Simulation summary

formula  system  functional  remark  thermochemical threshold at 0 K [eV]
the gas-phase ion-pair formation e⁻ + GeCl3(NCO) → GeCl2(NCO)⁺ + Cl⁻ + e⁻  -  PBE0-D3(BJ)//ωB97X-D3(BJ)  not checked against measurements  8.64
the gas-phase dissociative ionization e⁻ + Sn(NEtMe) → Sn⁺ + NEtMe + 2 e⁻  -  PBE0-D3(BJ)//ωB97X-D3(BJ)  not checked against measurements  9.57
gas-phase ion-pair formation e⁻ + GeMeBr → GeMe⁺ + Br⁻ + e⁻  -  r²SCAN-D4//ωB97X-D3(BJ)  not checked against measurements  7.44
gas-phase ion-pair dissociation e⁻ + CF3CO → CF2CO⁺ + F⁻ + e⁻  parent molecule: trifluoroacetyl radical  B2GP-PLYP-D3(BJ)//ωB97X-D3(BJ)  not checked against measurements  9.76
the gas-phase dissociative electron attachment e⁻ + Sb(OH)3 → Sb(OH)2⁻ + OH  -  PBE0-D3(BJ)//ωB97X-D3(BJ)  not checked against measurements  2.72
GaH2⁻ formation by electron attachment to gas-phase GaH2F with loss of a neutral fluorine atom  -  B2GP-PLYP-D3(BJ)//ωB97X-D3(BJ)  not checked against measurements  4.62
gas-phase ion-pair dissociation e⁻ + BClI2 → BClI⁺ + I⁻ + e⁻  -  CCSD(T)//ωB97X-D3(BJ)  not checked against measurements  7.38
gas-phase dissociative ionization e⁻ + Al(iBu)Cl2 → Al(iBu)Cl + Cl⁺ + 2 e⁻  -  ωB97M-V//ωB97X-D3(BJ)  not checked against measurements  18.16
gas-phase dissociative ionization e⁻ + SiMe3(OMe) → SiMe2(OMe) + CH3⁺ + 2 e⁻  -  r²SCAN-D4//ωB97X-D3(BJ)  not checked against measurements  13.81
dissociative (e,2e) reaction of gas-phase Al(SiH3)Cl leading to neutral Al(SiH3) and the Cl⁺ ion  -  B2GP-PLYP-D3(BJ)//ωB97X-D3(BJ)  not checked against measurements  16.69
gas-phase dissociative ionization e⁻ + Mo(MeCp)(CO)2 → Mo(MeCp)(CO)⁺ + CO + 2 e⁻  -  PBE0-D3(BJ)//ωB97X-D3(BJ)  not checked against measurements  8.46
the gas-phase ion-pair formation e⁻ + RuH2F → RuHF⁺ + H⁻ + e⁻  -  B2GP-PLYP-D3(BJ)//ωB97X-D3(BJ)  not checked against measurements; a species has a lower, rearranged form  10.69
gas-phase dissociative ionization e⁻ + WCl5(PMe3) → WCl5⁺ + PMe3 + 2 e⁻  -  B2GP-PLYP-D3(BJ)//ωB97X-D3(BJ)  not checked against measurements  10.15
gas-phase dissociative ionization e⁻ + WF5(NHtBu) → WF5⁺ + NHtBu + 2 e⁻  -  ωB97M-V//ωB97X-D3(BJ)  not checked against measurements  12.32
gas-phase dissociative electron attachment e⁻ + HNMe2 → NMe2 + H⁻  parent molecule: dimethylamine  PBE0-D3(BJ)//ωB97X-D3(BJ)  not checked against measurements  3.19
the gas-phase dissociative electron attachment e⁻ + CF2=CFCH=CH2 → CH2CCFCF2⁻ + H  parent molecule: 1,1,2-trifluoro-1,3-butadiene  B2GP-PLYP-D3(BJ)//ωB97X-D3(BJ)  not checked against measurements  3.02
gas-phase H⁺ formation via e⁻ + SeH → Se + H⁺ + 2e⁻  -  r²SCAN-D4//ωB97X-D3(BJ)  not checked against measurements  16.86
gas-phase dissociative electron attachment e⁻ + GaMe2(OPh) → GaMe2 + OPh⁻  -  PBE0-D3(BJ)//ωB97X-D3(BJ)  not checked against measurements  1.18
the gas-phase dissociative electron attachment e⁻ + Nb(O)H3 → Nb(O)H2 + H⁻  -  ωB97M-V//ωB97X-D3(BJ)  not checked against measurements  2.13
the gas-phase dissociative electron attachment e⁻ + InFBr → InBr + F⁻  -  CCSD(T)//ωB97X-D3(BJ)  not checked against measurements  -0.62
the gas-phase dissociative electron attachment e⁻ + LaHCl2 → LaCl2⁻ + H  -  ωB97M-V//ωB97X-D3(BJ)  not checked against measurements  1.72
InH⁻ formation by electron attachment to gas-phase In(O)H with loss of a neutral oxygen atom  -  B2GP-PLYP-D3(BJ)//ωB97X-D3(BJ)  not checked against measurements  3.19
gas-phase dissociative electron attachment e⁻ + SnMe3(NHtBu) → SnMe2(NHtBu) + CH3⁻  -  PBE0-D3(BJ)//ωB97X-D3(BJ)  not checked against measurements  2.81
dissociative electron attachment to gas-phase Fe(CO)3(OH2) producing Fe(CO)3⁻ and H2O  -  ωB97M-V//ωB97X-D3(BJ)  not checked against measurements; a ground state's spin is unsure  -0.60